Compound & Space group & System & measured & Theory & Result \\
\hline
CaCdPCl & Pmm2 & - & - & PET-OMat-S (machine-learned potential) & G$_{Hill}$ 22.34 GPa; Hill-averaged Young's modulus 56.32 GPa; VRH Poisson's ratio 0.261; speed of sound (longitudinal, polycrystalline) 4.295 km s⁻¹; S-wave velocity of the polycrystalline material 2.444 km s⁻¹; Debye temperature Θ$_D$ from the average sound velocity 279.2 K \\
bcc Fe & Im-3m & - & shear modulus = 81 GPa (bcc), Young's modulus = 200 GPa (bcc, average), C11 = 242 GPa (bcc, extrapolated to 0 K), C12 = 140 GPa (α, 298 K), C44 = 116 GPa (α, 298 K), Poisson's ratio = 0.29 (α, 298 K) & MEAM (force field) & G$_{Hill}$ 86.21 GPa; Hill-averaged Young's modulus 221.9 GPa; C$_{11}$ 242.4 GPa; C$_{12}$ 139.0 GPa; C$_{44}$ 121.5 GPa; VRH Poisson's ratio 0.287 \\
Cr$_4$NbN$_5$ & Immm, #71 & - & - & PET-OMat-S (machine-learned potential) & G$_{Hill}$ 113.3 GPa; Hill-averaged Young's modulus 290.1 GPa; VRH Poisson's ratio 0.280; speed of sound (longitudinal, polycrystalline) 7.476 km s⁻¹; S-wave velocity of the polycrystalline material 4.133 km s⁻¹; Debye temperature Θ$_D$ from the average sound velocity 652.3 K \\
Cs$_2$ZnS$_2$ & Ibam, #72 & - & - & PET-OMat-S (machine-learned potential) & G$_{Hill}$ 8.98 GPa; Hill-averaged Young's modulus 23.10 GPa; VRH Poisson's ratio 0.286; speed of sound (longitudinal, polycrystalline) 2.762 km s⁻¹; S-wave velocity of the polycrystalline material 1.512 km s⁻¹; Debye temperature Θ$_D$ from the average sound velocity 155.8 K \\
mercuric sulfide (HgS) & P6$_3$mc, #186 & started as P63mc (form 2) & - & GGA-PBEsol & G$_{Hill}$ 15.70 GPa; Hill-averaged Young's modulus 43.32 GPa; C$_{11}$ 82.96 GPa; C$_{12}$ 53.21 GPa; C$_{13}$ 43.70 GPa; C$_{33}$ 91.85 GPa \\
MgCdZnO$_3$ & Cm, #8 & - & - & GGA-PBEsol & G$_{Hill}$ 32.26 GPa; Hill-averaged Young's modulus 88.89 GPa \\
niobium arsenide (NbAs) & P6$_3$/mmc, #194 & - & - & PET-OMAD-S (machine-learned potential) & G$_{Hill}$ 88.50 GPa; Hill-averaged Young's modulus 222.3 GPa; C$_{11}$ 198.2 GPa; C$_{12}$ 90.04 GPa; C$_{13}$ 135.7 GPa; C$_{33}$ 321.7 GPa \\
InBP$_2$ & P-4m2, #115 & - & - & GGA-PBE & G$_{Hill}$ 54.85 GPa; Hill-averaged Young's modulus 137.4 GPa; C$_{11}$ 169.1 GPa; C$_{12}$ 32.48 GPa; C$_{13}$ 61.57 GPa \\